Calculated properties

| Crystal | System | Method | Computed gap of the thin slab with its surface states (before the step) [eV] | Highest occupied level of the slab (before the step, relative to vacuum) [eV] | Lowest unoccupied level of the slab (before the step, relative to vacuum) [eV] | Computed gap of the thin slab with its surface states (at the transition state) [eV] | Computed gap of the thin slab with its surface states (after the step, with any gaseous product gone) [eV] | Highest occupied level of the slab (after the step, with any gaseous product gone, relative to vacuum) [eV] |
|---|---|---|---|---|---|---|---|---|
| α-cristobalite SiO2(101) slab with 4.9 single Si–OH groups per square nanometer of surface | reaction O-Ge(OEt)3* + H2O → O-Ge(OH)(OEt)2* + EtOH (co-reactant's ligand exchange; following O-H* + Ge(OEt)4 → O-Ge(OEt)3* + EtOH; the grafted Ge is bonded to one O of the surface), 1.63 nm² cell | HSE06-D3(BJ)//r2SCAN+rVV10 | 7.06 | -8.11 | -1.05 | 6.27 | 6.69 | -8.04 |